| Compound | System | Method | Remark | q(E<sub>F</sub> = E<sub>VBM</sub>), 4H-SiC [e] | Most stable charge state when E<sub>F</sub> lies at the CBM of 4H-SiC [e] |
|---|---|---|---|---|---|
| a C vacancy near the interface of SiO2 on 4H-SiC(11-20) | 5.3 Å into the 4H-SiC from interface 2, at a site bonded to 4 Si | DFT (r2SCAN) | one site in one model; shallow levels aren't counted | 2 | -2 |